Computed values

Calculations on the reaction O-[C6H12BO2]* + Hf(NMe2)4 → O-Hf(NMe2)3* + [C6H12BO2]NMe2 (Hf(NMe2)4 = tetrakis(dimethylamido)hafnium) at a full inhibitor layer of pinacolborane (bound by HBpin + H* → BC6H12O2* + H2; 3.3 per nm²), less one molecule per cell, on amorphous HfO2 with 6.7 OH per 100 Å² of surface (slab cell with a surface area of 1.19 nm²) with optB88-vdW//r2SCAN+rVV10 (remark: not checked against measurements; one patch of a glass that a learned potential made) yield an E(adsorbed products) − E(separated reactants) of -0.15 eV and a ΔE, separated reactants → separated products of -0.11 eV. Calculations on the reaction Mo(MeCp)(CO)2(NO) → Mo(MeCp)(CO)(NO)* + CO (Mo(MeCp)(CO)2(NO) = dicarbonyl(methylcyclopentadienyl)(nitrosyl)molybdenum) at a full inhibitor layer of bis(dimethylamino)dimethylsilane (bound by SiMe2(NMe2)2 + H* → SiC4H12N* + C2H7N; 2.1 per nm²) on amorphous SiO2 with 4.1 OH per 100 Å² of surface (slab cell with a surface area of 1.45 nm²) with r2SCAN+rVV10 (remark: an unconfirmed saddle; one patch of a glass that a learned potential made; the slab has a lower form) yield a dTS(Mo–O), reacting atoms of 2.43 Å and a dTS(Mo–C), reacting atoms of 2.78 Å. With rev-vdW-DF2//r2SCAN+rVV10, we obtain for the reaction CHO2* + H2 → HCOOH + H* at a full inhibitor layer of HCOOH (bound by HCOOH → CHO2* + ½ H2; 5.6 per nm²) on bare TiN(100) (1.78 nm² cell) (remark: r2SCAN+rVV10 missed its lab check on layers' densities and losses) an E(adsorbed products) − E(separated reactants) of 1.64 eV, a ΔE, separated reactants → separated products of 2.70 eV and an energy cost of desorbing the volatile by-product of 1.06 eV.